Simulation summary

CO2 (carbon dioxide) (Pa-3); r²SCAN; net moment: 0.00 μB/atom
Cu3S8 (R-3); r²SCAN; net moment: 0.00 μB/atom
B4C3W4 (P63/mmc); r²SCAN; net moment: 0.00 μB/atom
GePdS (R3); r²SCAN; net moment: 0.00 μB/atom
full-Heusler LuPd2Sn; r²SCAN; net moment: 0.00 μB/atom
B2LuOs3 (P6/mmm); r²SCAN; net moment: 0.00 μB/atom
Bi2CsMg2 (I4/mmm); r²SCAN; net moment: 0.00 μB/atom
Hf3Ni2Sb3Tc (Imm2); r²SCAN; net moment: 0.00 μB/atom
Ga3Re (P42/mnm); r²SCAN; net moment: 0.00 μB/atom
Li9Cr2F15 (C2/m); r²SCAN+U (remark: the magnetic order is undecided); net moment: 0.23 μB/atom
Al3Cu2 (P-3m1); r²SCAN; net moment: 0.00 μB/atom
Ni2Zn2Al (I4/mmm); BEEF-vdW; net moment: 0.00 μB/atom